With ωB97M-V/SMD//B3LYP-D4 with no outer waters, we obtain for the aqueous [Pd(C2H3O2)2(H2O)2] complex (square planar, singlet, ligand bound by 2 carboxyl O; ligand, in any protonation state: acetate) an intrinsic atomic orbital partial charge on palladium of 1.00 e, a mean intrinsic atomic orbital charge per acetate ligand of -0.59 e, an average intrinsic atomic orbital (IAO) charge per coordinated water molecule of 0.09 e and a partial charge on the most positive H atom from intrinsic atomic orbital analysis of 0.434 e.